Simulation summary

According to r2SCAN, the (0 1 1) facet of Tb3Cu4Ge4 in Immm has a surface energy of 1.4 J/m².